Q: What does DFT (LDA) give for ordered Mg0.75Hg0.25F2 [No. 47]?
A: The E_f is -3.05 eV atom⁻¹.